First-principles data

## Cu2GeSTe2 (Imm2)
r²SCAN results
longest distance from Te to its first shell of neighbours: 2.618 Å